adsorbed CC(O)CC(C)O on Mo(321) by rev-vdW-DF2 -> net Bader charge on the adsorbate -3.32 e, work function change on adsorption (one adsorbate per 1.11 nm²) 0.29 eV, highest harmonic wavenumber of the adsorbate 1376 cm-1
(2,4-dimethylpentadienyl)(ethylcyclopentadienyl)ruthenium adsorbed on Ru(0001), with a full layer of H in fcc hollows, adsorbed as the whole molecule, 0.99 per square nanometre by r2SCAN+rVV10 -> net Bader charge on the adsorbate 0.07 e, work function change on adsorption -0.98 eV
RuH2(PF3) adsorbed on the Al-terminated RuAl(100) surface precovered with 7.4 Al atoms/nm², supercell area of 1.07 nm² by rev-vdW-DF2 -> net Bader charge on the adsorbate -3.09 e, work function change on adsorption 0.74 eV, highest harmonic wavenumber of the adsorbate 1602 cm-1
butanal adsorbed on hydroxylated monoclinic HfO2(-111), with 2.3 terminal OH and 2.3 bridging OH per nm², coverage 0.76 per nm², intact by r2SCAN+rVV10 (remark: a bond of the surface opens) -> net Bader charge on the adsorbate -0.13 e, vacuum level shift on adsorption -0.04 eV
Al(CH3)2Cl* on Al-terminated θ-CuAl2(001) with 10.9 N* per nm² already present, supercell area of 1.46 nm² by rev-vdW-DF2 (remark: the surface itself rearranges; may include a further rebuilding of the surface) -> net Bader charge on the adsorbate -0.05 e, work function change on adsorption 0.29 eV, highest harmonic wavenumber of the adsorbate 2990 cm-1
Si(NMe2)4 adsorbed on hydroxylated α-Al2O3(0001), with 15.3 bridging OH per nm², adsorbed as the whole molecule, 0.73 per square nanometre by r2SCAN+rVV10 -> net Bader charge on the adsorbate 0.03 e, vacuum level shift on adsorption 0.16 eV
H2O on Cl-precovered Rh(111) (7.0 Cl/nm²), supercell area of 1.01 nm² by rev-vdW-DF2 -> net Bader charge on the adsorbate 0.08 e, work function change on adsorption 0.02 eV, highest harmonic wavenumber of the adsorbate 3167 cm-1
adsorbed CH3C(CH2)(CH3)N on W(110) by rev-vdW-DF2 -> net Bader charge on the adsorbate -1.33 e, work function change on adsorption (one adsorbate per 1.14 nm²) -0.64 eV, highest harmonic wavenumber of the adsorbate 3015 cm-1
H2S/α-cristobalite SiO2(101) with 4.9 Cl nm⁻², adsorbed as the whole molecule, 0.61 per square nanometre by r2SCAN+rVV10 -> net Bader charge on the adsorbate 0.01 e, vacuum level shift on adsorption 0.02 eV
Ir(Me-amd) adsorbed on Ir(111), Me-amd: N,N'-dimethylacetamidinate by rev-vdW-DF2 -> net Bader charge on the adsorbate 0.28 e, work function change on adsorption (one adsorbate per 1.03 nm²) -1.71 eV, highest harmonic wavenumber of the adsorbate 3053 cm-1
(CH3)3CNH adsorbed on Mo/N-terminated β-Mo2N(001) by rev-vdW-DF2 -> net Bader charge on the adsorbate -0.47 e, work function change on adsorption (one adsorbate per 1.08 nm²) -0.70 eV, highest harmonic wavenumber of the adsorbate 3334 cm-1
(allyl)(cyclopentadienyl)palladium adsorbed on bare Cu(111), adsorbed as the whole molecule, 1.14 per square nanometre by r2SCAN+rVV10 (remark: partly dissociated, with a bond stretched by over 18%) -> net Bader charge on the adsorbate -0.44 e, work function change on adsorption -1.00 eV
Pt(MeCp)Me3 adsorbed on bare TiN(111), ending in Ti, adsorbed as the whole molecule, 1.08 per square nanometre by r2SCAN+rVV10 (remark: partly dissociated, with a bond stretched by over 18%; the slab's magnetism is unchecked; the slab's magnetism is probably much exaggerated; at best metastable, as a reacted form is lower in r2SCAN+rVV10) -> net Bader charge on the adsorbate -1.89 e, work function change on adsorption -0.82 eV, magnitude of the adsorbate's Hirshfeld spin moment 0.13 μB
β-Si3N4(0001) surface bearing 6.0 NH2 and 6.0 NH per nm², with adsorbed TaF5, adsorbed as the whole molecule, 0.67 per square nanometre by r2SCAN+rVV10 -> net Bader charge on the adsorbate -0.20 e, vacuum level shift on adsorption 1.09 eV
SiMe3F adsorbed on bare Si(100), with buckled dimers (p(2×2)), coverage 0.85 per nm², intact by r2SCAN+rVV10 (remark: at best metastable, as a reacted form is lower in r2SCAN+rVV10) -> net Bader charge on the adsorbate -0.07 e, vacuum level shift on adsorption -1.12 eV
cyclo[CCCH2CCHCHCHCH] ring adsorbed on Si-terminated PtSi(011) (b < a < c setting) by rev-vdW-DF2 -> net Bader charge on the adsorbate -1.81 e, work function change on adsorption (one adsorbate per 1.58 nm²) -0.55 eV, highest harmonic wavenumber of the adsorbate 3049 cm-1
atomic C adsorbed on Si/Ti-terminated C54-TiSi2(131) (axes a < b < c) by rev-vdW-DF2 (remark: the surface itself rearranges) -> net Bader charge on the adsorbate -2.23 e, work function change on adsorption (one adsorbate per 1.11 nm²) 0.02 eV, highest harmonic wavenumber of the adsorbate 880 cm-1
CH3CH(CH)NC(CH3)NCH(CH3)CH3 adsorbed on Al/Co-terminated CoAl(110) by rev-vdW-DF2 (remark: the program warned about an electronic state) -> net Bader charge on the adsorbate -2.00 e, work function change on adsorption (one adsorbate per 1.6 nm²) -0.79 eV, highest harmonic wavenumber of the adsorbate 3027 cm-1
CHCC(ads) on nitrogen-terminated ε-TaN(10-11) by rev-vdW-DF2 -> net Bader charge on the adsorbate -1.39 e, work function change on adsorption (one adsorbate per 1.12 nm²) 0.16 eV, highest harmonic wavenumber of the adsorbate 3102 cm-1
SiH2Cl2 adsorbed on (111)-oriented NiSi with Ni/Si termination after predeposition of 2.6 Si atoms/nm², supercell area of 1.16 nm² by rev-vdW-DF2 -> net Bader charge on the adsorbate -0.04 e, work function change on adsorption -0.21 eV, highest harmonic wavenumber of the adsorbate 2211 cm-1
atomic O adsorbed on Si0.5Ge0.5(100), with OH on each dimer's Si and H on its Ge, on alternate sides of the row, coverage 0.82 per nm² by r2SCAN+rVV10 (remark: one random arrangement of the alloy; a bond of the surface opens) -> net Bader charge on the adsorbate -1.70 e, vacuum level shift on adsorption -0.07 eV, magnitude of the adsorbate's Hirshfeld spin moment 0.00 μB